Calculated properties

Compound  Symmetry  Method  Magnetic moment [μB per atom]
Cs2AgSbCl6  P4/mmm  r2SCAN+rVV10  0.0
BaIr2  Fd-3m, #227  r2SCAN  0.2
FeO(OH)  I41md, #109  r2SCAN+U  0.0
AuBrF  C2/m  r2SCAN  0.0